Simulation summary

| compound | space group | case | theory | remark | result |
|---|---|---|---|---|---|
| AlH8N4Rb | No. 85 | - | r²SCAN+rVV10 and r²SCAN | - | strongest infrared line 3545 cm-1; strongest infrared line's intensity 576 km/mol; total infrared intensity 4003 km/mol; highest polar longitudinal frequency 3551 cm-1 |
| BaMn2O5Sr | No. 123 | - | r²SCAN+U | - | rms displacement at 298 K (O, c) 0.089 Å; rms displacement at 298 K (O, perpendicular to c) 0.074 Å |
| Fe2MoO4 | No. 12 | - | r²SCAN+U | - | mean on site force constant (Fe) 230 N/m; mean on site force constant (Mo) 350 N/m; mean on site force constant (O) 197 N/m |
| Nb4NiSi | No. 124 | - | r2SCAN meta-GGA | - | plasma energy 2.8 eV; root mean square Fermi speed 0.22 ×10⁶ m/s; coupling weighted logarithmic mean phonon energy 18 meV; coupling weighted root mean square phonon energy 21 meV; lambda times mean square phonon energy 280 meV²; phonon energy below which half of lambda lies 18 meV |
| ZnScRhO4 | Imma | - | HSE06 hybrid DFT | - | electronic permittivity 4.71; refractive index 2.17; birefringence 0.137; reflectance below the gap 0.136; electronic polarisability 10.5 Å³ per formula unit |
| D022 Ga3Hf | No. 139 | - | r2SCAN meta-GGA | - | electron phonon coupling lambda 0.29; three lowest branches share of lambda 34 %; superconducting temperature 0.00 K; superconducting temperature anisotropic 0.00 K; Sommerfeld coefficient with phonon enhancement 2.9 mJ/(K² mol of formula units); states of both spins at Fermi level 0.24 per eV per atom |
| MgO6PtTe | No. 102 | - | r2SCAN meta-GGA | - | vibrational free energy (50 K) 78 meV/atom; vibrational free energy (100 K) 77 meV/atom; vibrational free energy (200 K) 70 meV/atom; vibrational free energy (298 K) 57 meV/atom; vibrational free energy (600 K) -16 meV/atom; vibrational free energy (1000 K) -167 meV/atom |
| Cu2HgS2SiTe2 | No. 5 | - | r2SCAN meta-GGA | - | formation energy -0.29 eV per atom |
| GeS6Si2 | No. 15 | - | r2SCAN meta-GGA | - | energy above hull 64 meV/atom; cohesive energy 4.01 eV/atom; density 2.59 g/cm³ |
| Sr3GeO | Imma | electrons | r²SCAN + SOC | The undoped crystal's own electrons and holes change the coefficient by 10 μV/K or more up to 10¹⁸ per cm³ at 600 K and up to 10¹⁹ at 900 K, and the second set's often at heavier doping and lower temperature too. Those values hang on the gap, and on giving electrons and holes the same relaxation time. r2SCAN usually makes a gap too narrow. HSE06 gives these bands a gap of 0.56 eV | Seebeck coefficient at 600 K (doping 1e+18 per cm³) -377 μV/K; Seebeck coefficient at 600 K (doping 1e+19 per cm³) -282 μV/K; Seebeck coefficient at 600 K (doping 1e+20 per cm³) -121 μV/K |
| Bi2STe2 | No. 11 | electrons | HSE06 + SOC | - | Seebeck coefficient at 900 K (doping 1e+18 per cm³) -176 μV/K; Seebeck coefficient at 900 K (doping 1e+19 per cm³) -185 μV/K; Seebeck coefficient at 900 K (doping 1e+20 per cm³) -200 μV/K; Seebeck coefficient at 900 K (doping 1e+21 per cm³) -70 μV/K |
| Li3N | No. 191 | holes | r²SCAN + SOC | - | Seebeck coefficient at 600 K (doping 1e+18 per cm³) 727 μV/K; Seebeck coefficient at 600 K (doping 1e+19 per cm³) 529 μV/K; Seebeck coefficient at 600 K (doping 1e+20 per cm³) 333 μV/K; Seebeck coefficient at 600 K (doping 1e+21 per cm³) 155 μV/K |
| CaO4 | No. 10 | - | r²SCAN+rVV10 | - | highest phonon frequency 1583 cm-1; mean phonon frequency 329 cm-1; Debye temperature of the mean phonon frequency 631 K; widest phonon gap 683 cm-1; zero point energy 61.2 meV/atom; isochoric specific heat at 298 K 0.974 J/(g K) |
| ordered CuGa0.5Al0.5O2 | No. 164 | electrons | r²SCAN + SOC | - | Seebeck coefficient at 300 K (doping 1e+18 per cm³) -425 μV/K; Seebeck coefficient at 300 K (doping 1e+19 per cm³) -233 μV/K; Seebeck coefficient at 300 K (doping 1e+20 per cm³) -80 μV/K |
| Ba2CrO6Ta | No. 194 | - | r²SCAN+U | - | highest mode slope 6.8 cm-1/GPa; highest mode Gruneisen parameter 1.25; least Gruneisen parameter of modes from 50 cm-1 0.39; bulk modulus 152 GPa |
| DySe2Tl | No. 166 | - | r²SCAN+rVV10 | - | rms displacement at 298 K (Tl, c) 0.149 Å; rms displacement at 298 K (Tl, perpendicular to c) 0.148 Å; rms displacement at 298 K (Dy, c) 0.103 Å; rms displacement at 298 K (Dy, perpendicular to c) 0.088 Å; rms displacement at 298 K (Se, c) 0.099 Å; rms displacement at 298 K (Se, perpendicular to c) 0.096 Å |